| Crystal | Symmetry | Method | Result |
|---|---|---|---|
| HfPd4Zn2Ga | P4/mmm | DFT-r2SCAN | unscreened plasma energy of the conduction electrons 5.68 eV; smallest principal Drude plasma energy ħω_p 4.40 eV; lowest plasmon energy 13.06 eV; solar absorptivity of the opaque material 41 %; VLT (10 nm film) 35 %; hyperbolic window width 0.00 eV |
| Zr7Pd3 | P6_3mc, no. 186 | DFT-r2SCAN | 4d orbital population per Zr atom (occupied states) 3.0; E_F-referenced center of mass of the occupied Zr 4d partial DOS -1.53 eV; 4d orbital population per Pd atom (occupied states) 9.1; E_F-referenced center of mass of the occupied Pd 4d partial DOS -4.16 eV |
| CoSbP | P2_1/c, no. 14 | r²SCAN shifted to the HSE06 gap | computed absorption threshold measured from the band-gap energy 0.75 eV; direct absorption onset at α = 10 μm⁻¹ 1.31 eV; direct contribution to the absorption coefficient at 589 nm 32 per μm; ideal solar cell efficiency η (thickness L = 0.5 μm, direct absorption) 2.4 % |
| Ni14RuGa | Amm2, no. 38 | DFT-r2SCAN | magnetization 0.69 T; spin polarization at E_F -63 % |
| NaVSi2O6 | C2/c, no. 15 | r²SCAN+U shifted to the HSE06 gap | direct absorption onset at α = 1 μm⁻¹ 3.50 eV; computed absorption threshold measured from the band-gap energy 0.14 eV; direct absorption onset at α = 10 μm⁻¹ 5.57 eV; direct contribution to the absorption coefficient at 589 nm 0.00 per μm; ideal solar cell efficiency η (thickness L = 0.5 μm, direct absorption) 0.4 % |
| Mg2Pd2Si | C2/c | DFT-r2SCAN | G 29.0 GPa; Young's modulus E 78.5 GPa; Poisson's coefficient ν 0.35; calculated density 5.74 g/cm^3; bulk modulus 86.5 GPa; universal anisotropy factor A_U 1.9 |
| BaLaNi2As2 | P-3m1, no. 164 | DFT-r2SCAN | real part ε_1 of the complex permittivity for 633 nm light 2.1; imaginary part of the relative permittivity at 633 nm 9.8 |
| V3B2 | P4/mbm | DFT-r2SCAN | absorptive part of the interband relative permittivity at 0.5 eV 50; absorptive part of the interband relative permittivity at 0.75 eV 48; absorptive part of the interband relative permittivity at 1 eV 42; absorptive part of the interband relative permittivity at 1.25 eV 34; absorptive part of the interband relative permittivity at 1.5 eV 28; absorptive part of the interband relative permittivity at 2 eV 23 |
| UHTeI | R3m, no. 160 | r²SCAN+rVV10 | intraband plasma frequency 0.29 eV; rms band velocity at the Fermi level 1.15 ×10⁵ m/s; ρ·λ 770 ×10⁻¹⁶ Ω m²; ω_p,min 0.01 eV; ω_p,max 0.35 eV; electrical resistivity times electron mean free path (ρ·λ) for transport along the best axis 514 ×10⁻¹⁶ Ω m² |
| Sr6AuN | C2/m, no. 12 | r²SCAN+rVV10 | average volume per atom 38.9 Å³/atom |
| NaTc12Br25 | P-1, no. 2 | r²SCAN+rVV10 | 44 component of the elastic stiffness tensor in Voigt notation 13.2 GPa; 55 component of the elastic stiffness tensor in Voigt notation 6.9 GPa; 66 component of the elastic stiffness tensor in Voigt notation 7.0 GPa; 14 component of the elastic stiffness tensor in Voigt notation 2.3 GPa; 15 component of the elastic stiffness tensor in Voigt notation -1.0 GPa; 16 component of the elastic stiffness tensor in Voigt notation 1.4 GPa |
| Zn2GeS4 | I-42m, no. 121 | DFT-r2SCAN | VBM-referenced center of mass of the occupied S 3p partial DOS -2.29 eV |
| CaMg5Pd2 | Immm, no. 71 | DFT-r2SCAN | intensity reflection coefficient at 450 nm 70 %; intensity reflection coefficient at 550 nm 79 %; intensity reflection coefficient at 633 nm 82 %; intensity reflection coefficient at 650 nm 83 % |
| CaLa3O4Se3 | Amm2, no. 38 | DFT-r2SCAN | lightness (L*) 67; CIELAB a* -2; b* value 13; CIE 1976 a,b chroma 14 |
| Na6Ge2S7 | C2/c, no. 15 | r²SCAN shifted to the HSE06 gap | refractive index for 589 nm light polarised at an angle of 47° to the a-axis 2.08; refractive index at 589 nm at 32° to the c axis 2.09; n (E ∥ b, λ = 589 nm) 2.10 |
| CsRbAuH3 | P6_3/mmc, no. 194 | DFT-r2SCAN | average volume per atom 24.1 Å³/atom |